Computed values

In experiments on NiSi2 (Fm-3m), the work function is 5.03 eV. When the (311) face of cubic NiSi2 (nickel disilicide) (No. 225) (film thickness 19.5 Å) is calculated with PBEsol, the work function Φ is 4.9 eV.

We ran r2SCAN+D3(BJ) on the point defect Vac_In⁰ (next to 1 Ga, 4 In and 7 Mg) in triclinic Mg4In5Ga (No. 2) (30-atom cell, chemical potentials of the pure elements) (remark: doubtful: it includes the strain energy of another functional's geometry) and found that its energy of formation is 0.8 eV.

We ran r2SCAN+SOC on the point defect Vac_Zn⁰ (site 3 of 3) in monoclinic Hf6CuZn5 (No. 12) (24-atom supercell) and found that its DOS near E_F (about ±0.4 eV) is 0.776 states/eV per atom.

We ran BEEF-vdW on tetragonal YRh2GaSi (No. 129) (remark: doubtful: it includes the strain energy of another functional's geometry) and found that its heat of formation is -0.9 eV atom⁻¹.

We ran EAM (force field) on the (001) surface of TiNi2Cu (Pmmn) (4.4 Å film) and found that its E_surf is 1.7 J m-2.

When Ag substituting for Si in B20 CoSi (P213) (1 in 16) is calculated with GAM (remark: doubtful), the energy of substitution is 5.4 eV.

When orthorhombic La2CuNiRu2Ge4 (No. 21) is calculated with AM05, the DOS near E_F (about ±0.4 eV) is 0.723 states/eV per atom.

When rhombohedral SrNi2Ge (No. 166) is calculated with OFR2, the DOS near E_F (about ±0.2 eV) is 0.628 states/eV per atom and the average Fermi velocity is 4.868 10⁵ m/s.

When the point defect As_O in tetragonal Fe3O4 (ferroferric oxide) (No. 141) (1 out of 16) is calculated with PBEsol (remark: doubtful), the energy of substitution is 4.2 eV.

When the point defect Vac_Co⁰ in XA-type Fe2CoSi (32-atom supercell) is calculated with r2SCAN, the DOS near E_F (about ±0.4 eV) is 0.577 states/eV per atom, the spin polarization P close to the Fermi level is -15.25 %, the cell spin magnetic moment is 40.61 Bohr magnetons and the maximum site-projected spin moment is 2.825 Bohr magnetons.

When rhombohedral RuNiCu2(11-20) surface (No. 160) (film thickness 5.1 Å) is calculated with HSE06 (remark: doubtful: it includes the strain energy of another functional's geometry), the E_surf is 2.1 J m-2.

We ran PBEsol on monoclinic In2AlF6 (No. 12) and found that its bulk modulus K is 52 GPa.

We ran HSE06 on tetragonal Sc2HfRu3(101) surface (No. 123) (film thickness 12.1 Å) and found that its DOS near E_F (about ±0.2 eV) is 0.387 states/eV per atom.

We ran HSE06 on V5Cr4 (I4/mmm) and found that its DOS near E_F (about ±0.2 eV) is 0.694 states/eV per atom.

We ran HSEsol on tetragonal ScAg8(100) surface (No. 139) (film thickness 8.6 Å) and found that its theoretical band-gap energy is 0.0 eV.

When rhombohedral Fe5AgGe2 (No. 160) (closely spaced dopants) is calculated with optB86b-vdW (remark: doubtful: it includes the strain energy of another functional's geometry), the E_int of the pair (< 0 for attraction) is -0.182 eV.